According to optB86b-vdW on r2SCAN geometries, antimony impurity atoms dissolved in cubic Au [No. 225] (remark: the same calculation in r2SCAN missed its lab check on differences between solutes) has an equilibrium activation enthalpy of vacancy-assisted diffusion, with its most stable site as the zero of energy of 1.06 eV.

At the optB86b-vdW on r2SCAN geometries level, dissolved Ag in Os [P63/mmc] (remark: the same calculation in r2SCAN missed its lab check on differences between solutes) shows an equilibrium activation enthalpy of vacancy-assisted diffusion, with its most stable site as the zero of energy of 5.83 eV.

According to r²SCAN, manganese impurity atoms dissolved in hexagonal Re [No. 194] (remark: this method missed its lab check on differences between solutes) has an equilibrium activation enthalpy of vacancy-assisted diffusion, with its most stable site as the zero of energy of 4.79 eV.